DFT results

Si(110), with one H on each top Si atom, reaction Ru(tmm)(CO)3 → Ru(tmm)(CO)2* + CO (Ru(tmm)(CO)3 = tricarbonyl(trimethylenemethane)ruthenium), 1.25 nm² cell, gas at 10 Pa
functional: transition-state theory on optB88-vdW//r²SCAN+rVV10
remark: not checked against measurements
log10 of the rate coefficient for desorption of the gaseous product in s⁻¹ at 250 °C: 12.5

amorphous Al₂O₃ with 7.2 OH per 100 Å² of surface, Mo(CO)6 adsorbed on a full inhibitor layer of trimethoxy(phenyl)silane (bound by SiPh(OMe)3 + H* → SiC8H11O2* + CH4O; 1.8 per nm²), less one molecule per cell,, 1.11 nm² cell
functional: r²SCAN+rVV10
remark: not checked against measurements; one patch of a glass that a learned potential made; the slab has a lower form
E_ads of the molecule (negative = bound): -0.79 eV

disordered RuO₂ adlayer on Ru(0001) with surface OH coverage of 3.8 per nm² (model of native RuOx on Ru), pentakis(dimethylamido)tantalum adsorbed, 1.57 nm² cell
functional: transition-state theory on rev-vdW-DF2//r²SCAN+rVV10
remark: not checked against measurements; its electronic state is in doubt; one patch of a glass that a learned potential made
Arrhenius E_des for intact molecular desorption at 250 °C: 1.88 eV
decadic logarithm of the molecular desorption rate constant in s⁻¹ at 150 °C: -1.1
decadic logarithm of the molecular desorption rate constant in s⁻¹ at 250 °C: 3.2
decadic logarithm of the molecular desorption rate constant in s⁻¹ at 350 °C: 6.1
decadic logarithm of the molecular desorption rate constant in s⁻¹ at 450 °C: 8.2

bare TiN(100) surface, tricarbonyl(cycloheptatriene)molybdenum adsorbed on a full inhibitor layer of acetylacetone (enol) (bound by Hacac → C5H7O2* + ½ H2; 3.4 per nm²), 1.78 nm² cell
functional: rev-vdW-DF2//r²SCAN+rVV10
remark: not checked against measurements; its electronic state is in doubt
E_ads of the molecule (negative = bound): -0.52 eV

amorphous HfO₂ with 6.7 OH per 100 Å² of surface, reaction O-H* + HfCl4 → O-HfCl3* + HCl at a full inhibitor layer of FC6H4NH2 (bound by FC6H4NH2 + OH* → C6H5NF* + H2O; 3.3 per nm²), less one molecule per cell,, 1.19 nm² cell, gas at 10 Pa
functional: transition-state theory on optB88-vdW//r²SCAN+rVV10
remark: not checked against measurements; one patch of a glass that a learned potential made; with estimated vibrations
activation energy of the reaction from the adsorbed state, from the local Arrhenius slope at 250 °C: 1.56 eV
base-10 logarithm of the unimolecular rate constant from the adsorbed state in s⁻¹ at 250 °C: -1.9
lg(k_rev/s⁻¹), T = 250 °C: 7.7
lg of the reactive collision probability at the surface at 250 °C: 0.0

clean W(110), reaction Hf(MeCp)2Me(OMe) → C14H19HfO* + H* (by C-H scission; Hf(MeCp)2Me(OMe) = methoxo(methyl)bis(methylcyclopentadienyl)hafnium) at a full inhibitor layer of butanethiol (bound by BuSH → C4H9S* + ½ H2; 6.1 per nm²), less one molecule per cell,, 1.48 nm² cell
functional: r²SCAN+rVV10
remark: an unconfirmed saddle; the reference layer relaxed to a lower form
QTAIM charge of the reacting W atom at the transition state: 0.30 e
QTAIM charge of the reacting C atom at the transition state: -0.23 e
QTAIM charge of the reacting H atom at the transition state: -0.18 e

clean CoSi₂(111) surface with Si-Co-Si trilayer termination, tetrakis(dimethylamido)hafnium adsorbed on a full inhibitor layer of aniline (bound by aniline → C6H6N* + H*; 3.6 per nm²), 1.10 nm² cell
functional: optB88-vdW//r²SCAN+rVV10
remark: not checked against measurements
E_ads of the molecule (negative = bound): -1.01 eV

bare TaN(100), cubic phase, distorted, tetraisopropoxohafnium adsorbed, 1.54 nm² cell
functional: RPBE//r²SCAN+rVV10
remark: not checked against measurements; a structure isn't fully relaxed; its electronic state is in doubt; the ideal slab's distortion is peculiar to this cell
E_ads of the molecule (negative = bound): -0.57 eV

GaN(0001) slab in which three of every four top gallium atoms carry OH and the fourth carries H₂O, tricarbonyl(trimethylenemethane)ruthenium adsorbed, 1.05 nm² cell
functional: optB88-vdW//r²SCAN+rVV10
remark: not checked against measurements; the polar slab has an unscreened field; the slab has a lower form
E_ads of the molecule (negative = bound): -0.61 eV

a-Si₃N₄ with 4.3 NH₂/nm² and 4.3 NH/nm², MoCl5 adsorbed on a full inhibitor layer of butyltrihydroxysilane (bound by Si(nBu)(OH)3 + NH2* → SiC4H11O3* + NH3; 3.4 per nm²), 1.16 nm² cell, gas at 10 Pa
functional: transition-state theory on rev-vdW-DF2//r²SCAN+rVV10
remark: not checked against measurements; its electronic state is in doubt; one patch of a glass that a learned potential made; the slab has a lower form; with estimated vibrations
log10(θ) at adsorption-desorption equilibrium for the intact molecule, 400 °C, reactions ignored: -9.3

SiO₂ (amorphous, dried, strained exposed Si, 1.4 free OH/nm²), reaction O-H* + HfCl4 → O-HfCl3* + HCl at a full inhibitor layer of (dimethylamino)trimethylsilane (bound by SiMe3(NMe2) → SiC3H9* + C2H6N*; 0.7 per nm²), 1.45 nm² cell, gas at 10 Pa
functional: transition-state theory on r²SCAN+rVV10
remark: not checked against measurements; one patch of a glass that a learned potential made; the slab has a lower form; with estimated vibrations
activation energy of the reaction from the adsorbed state, from the local Arrhenius slope at 250 °C: 0.58 eV
log10(A / s⁻¹) for the reaction from the adsorbed state at 250 °C: 13.8
base-10 logarithm of the unimolecular rate constant from the adsorbed state in s⁻¹ at 250 °C: 8.2
lg(k_rev/s⁻¹), T = 250 °C: 10.0
lg of the reactive collision probability at the surface at 250 °C: -1.2

wz-CoO(0001) with 5.7 bridging OH nm⁻², as a model of the native oxide on cobalt, reaction Mo(NtBu)2(NMe2)2 → Mo(NtBu)2(NMe2)* + NMe2* (Mo(NtBu)2(NMe2)2 = bis(tert-butylimido)bis(dimethylamido)molybdenum), 1.40 nm² cell
functional: HSE06-D3(BJ)//r²SCAN+rVV10
remark: r2SCAN+rVV10 missed its lab check on barriers; a lower path may exist
activation barrier relative to the adsorbed state: 1.06 eV
ETS relative to the separated reactants: -0.58 eV

clean Mo(110), reaction Ru(cymene)(chd) → Ru(chd)* + cymene* (Ru(cymene)(chd) = (1,3-cyclohexadiene)(p-cymene)ruthenium), 1.12 nm² cell
functional: RPBE//r²SCAN+rVV10
remark: r2SCAN+rVV10 missed its lab check on barriers; a higher saddle may lie on the way; crowded by its periodic images
ETS relative to the separated reactants: -0.09 eV

bare Ru(0001), reaction HfCp(NMe2)3 → Hf(C5H5)(NMe2)2* + NMe2* (HfCp(NMe2)3 = (cyclopentadienyl)tris(dimethylamido)hafnium) at a full inhibitor layer of octylphosphonic acid (bound by OctPO3H2 → PC8H18O3* + ½ H2; 5.7 per nm²), 1.57 nm² cell
functional: r²SCAN+rVV10
remark: not checked against measurements; a surface atom is drawn up, over an unknown barrier; from a constrained structure, not a true saddle
ETS relative to the separated reactants: 10.05 eV
activation barrier relative to the adsorbed state: 10.55 eV
ΔETS = ETS(with inhibitor) − ETS(without inhibitor), best site on each surface: 12.53 eV

amorphous WO₃ with 4.1 × 10¹⁴ OH/cm² (model of W native oxide), HfCl4 adsorbed on a full inhibitor layer of trimethoxy(propyl)silane (bound by Si(nPr)(OMe)3 + H* → SiC5H13O2* + CH4O; 2.0 per nm²), less one molecule per cell,, 1.46 nm² cell
functional: HSE06-D3(BJ)//r²SCAN+rVV10
remark: not checked against measurements; one patch of a glass that a learned potential made
E_ads of the molecule (negative = bound): -1.62 eV

clean Rh(111), inhibitor layer of aniline (bound by aniline → C6H6N* + ½ H2), 0.99 nm² cell
functional: rev-vdW-DF2//r²SCAN+rVV10
remark: r2SCAN+rVV10 missed its lab check on layers' densities and losses; its electronic state is in doubt
differential reaction energy per molecule between coverages of 0 and 1 nm⁻²: -2.06 eV